Mg3Cd3HfO8 (C2/m) by HSE06 hybrid DFT (remark: doubtful: it includes the strain energy of another functional's geometry) -> ΔE_mix vs. Fm-3m Mg6HfO8 and Fm-3m Cd6HfO8 69.48 meV/atom